Q: What does r2SCAN+U+rVV10 give for CsCoScCl6 [C2]?
A: The mean Cs Bader volume is 38.6 Å³, the mean Co Bader volume is 10.6 Å³, the mean Sc Bader volume is 9.6 Å³ and the mean Cl Bader volume is 31.3 Å³.

Task: estimate the r2SCAN+rVV10 result for RbNa2InBr6 [R3].
Answer: atomic volume 32.0 Å3/atom

Q: What does r2SCAN give for Na2Y2B2TeO10 [P21/c]?
A: The calculated rate of change of the minimum vertical gap with the natural logarithm of volume is -3.32 eV and the K is 105 GPa.

Task: estimate the r2SCAN result for LiAgRhF5 [C2/c].
Answer: electron effective mass along [001] 1.1 m0 and electron effective mass along b 39 m0